DFT results

| Crystal | Functional | Remark | Result |
|---|---|---|---|
| single Cu atom adsorbed on the Ru(0001) surface at 1/4 ML O coverage | RPBE | not checked against measurements; the added element's arrangement is assumed | ΔE_hop, easy direction 0.291 eV |
| isolated Co adatom on Cu(100) with 25% In in the top layer | RPBE | not checked against measurements; the adatom is metastable, as it's lower once it enters or rearranges the surface; the added element's arrangement is assumed | ΔE_hop, easy direction 0.522 eV; adatom–substrate atom exchange barrier 0.213 eV |
| a single Au adatom on Co(0001) | RPBE | the same calculation in r2SCAN+rVV10 missed its lab check on barriers | ΔE_hop, easy direction 0.073 eV |
| single Ru adatom on uncoated GaN(10-10) | HSE06//r²SCAN+rVV10 | the same calculation in r2SCAN+rVV10 missed its lab check on barriers | ΔE_hop, easy direction 0.087 eV; second-lowest directional hopping barrier for surface diffusion 1.033 eV |
| isolated Mo adatom on Mo(110) with 0.25 ML of Ga substituted into the surface layer | DFT (PBEsol) | not checked against measurements; the added element's arrangement is assumed | ΔE_hop, easy direction 1.298 eV; adatom–substrate atom exchange barrier 1.036 eV |
| isolated W adatom on W(110) with 0.25 ML of Ti substituted into the surface layer | r²SCAN+rVV10 | not checked against measurements; the added element's arrangement is assumed | ΔE_hop, easy direction 1.617 eV |
| single Mo atom adsorbed on the Cl-passivated Si(100)-2×1 surface with one Cl per dimer atom | HSE06//r²SCAN+rVV10 | the same calculation in r2SCAN+rVV10 missed its lab check on barriers; the adatom is metastable, as it's lower once it enters or rearranges the surface; it may sink or react before it hops; it lies within the top layers, so is no ordinary adatom; assumes that the spin changes freely along the path | ΔE_hop, easy direction 0.751 eV; second-lowest directional hopping barrier for surface diffusion 0.777 eV |
| single Cl adatom on monolayer MoS2 | DFT (PBEsol) | the same calculation in r2SCAN+rVV10 missed its lab check on barriers | ΔE_hop, easy direction 0.260 eV |
| single Cu atom adsorbed on Ir(111) at a biaxial strain of −3% | r²SCAN+rVV10 | not checked against measurements | ΔE_hop, easy direction 0.151 eV |
| single Ge adatom on bare Ge(100), with buckled dimers (p(2×2)) | HSE06//r²SCAN+rVV10 | the same calculation in r2SCAN+rVV10 missed its lab check on barriers | ΔE_hop, easy direction 0.598 eV; second-lowest directional hopping barrier for surface diffusion 1.185 eV |
| lone Ru ad-atom on Pd(100) | r²SCAN+rVV10 | this method missed its lab check on barriers; the slab's magnetism may be an artefact | ΔE_hop, easy direction 1.143 eV; adatom–substrate atom exchange barrier 0.735 eV |
| Ag/NiSi(010) (single adatom, clean surface, Pnma setting with b shortest) | RPBE | the same calculation in r2SCAN+rVV10 missed its lab check on barriers; the thin slab distorts; the surface is metastable, as it has a lower form | ΔE_hop, easy direction 0.135 eV; second-lowest directional hopping barrier for surface diffusion 0.597 eV |
| isolated Ru adatom on a pseudomorphic Nb monolayer on Ta(110) | DFT (PBEsol) | not checked against measurements; the added element's arrangement is assumed | ΔE_hop, easy direction 0.530 eV |
| a single Pt adatom on Pt(110)-(1×2), with missing rows | r²SCAN+rVV10 | this method missed its lab check on barriers; the program warned about an electronic state; the slab's magnetism may be an artefact | ΔE_hop, easy direction 1.157 eV; second-lowest directional hopping barrier for surface diffusion 1.704 eV |
| lone hydrogen adatom on otherwise adsorbate-free β-Si3N4(0001) | HSE06//r²SCAN+rVV10 | the same calculation in r2SCAN+rVV10 missed its lab check on barriers; the surface is metastable, as it has a lower form | ΔE_hop, easy direction 2.367 eV |
| a single Si adatom on Ti(0001) | DFT (PBEsol) | the same calculation in r2SCAN+rVV10 missed its lab check on barriers; the search for paths was incomplete; a saddle lies slightly off the traced path; the program warned about an electronic state | ΔE_hop, easy direction 0.086 eV; adatom–substrate atom exchange barrier 0.486 eV |
| single Rh adatom on diamond(111), with one H on each top C atom | rev-vdW-DF2 | the same calculation in r2SCAN+rVV10 missed its lab check on barriers; it has partly or wholly broken a bond of the surface | ΔE_hop, easy direction 1.154 eV |
| single Co adatom on uncoated AlN(10-10) | DFT (PBEsol) | the same calculation in r2SCAN+rVV10 missed its lab check on barriers; assumes that the spin changes freely along the path; functionals disagree on its spin | ΔE_hop, easy direction 0.669 eV; second-lowest directional hopping barrier for surface diffusion 1.740 eV |
| isolated Rh adatom on the clean, Ti-terminated TiN(111) surface | rev-vdW-DF2 | the same calculation in r2SCAN+rVV10 missed its lab check on barriers; the program warned about an electronic state | ΔE_hop, easy direction 0.209 eV |
| Ru adatom on single-layer 1T-SnS2 | r²SCAN+rVV10 | this method missed its lab check on barriers; functionals disagree on its spin | ΔE_hop, easy direction 2.278 eV |
| isolated Rh adatom on Rh(111) with 0.25 ML of Al substituted into the surface layer | RPBE | not checked against measurements; the added element's arrangement is assumed | ΔE_hop, easy direction 0.373 eV |